[PBEsol on HSE06 geometries] wurtzite GaN [P63mc, hexagonal], vacancy–indium defect pair (v_Ga–In_Ga), charge -2, spin 1/2, about Cs symmetry: net spin on all the Ga atoms = 0.00 electrons, net spin on all the In atoms = 0.00 electrons, net spin on all the N atoms = 1.00 electrons
[hybrid DFT (HSE06)] β-Ga2O3 [C2/m, monoclinic], zinc–tin defect pair (Zn_Ga–Sn_Ga), charge +1, spin 1/2, on the Ga site with 4 O at a mean 1.84 Å and the Ga site with 6 O at a mean 2.00 Å, about Cs symmetry: net spin on all the Ga atoms = -0.02 electrons, net spin on all the O atoms = 1.00 electrons, net spin on all the Sn atoms = 0.00 electrons, net spin on all the Zn atoms = 0.02 electrons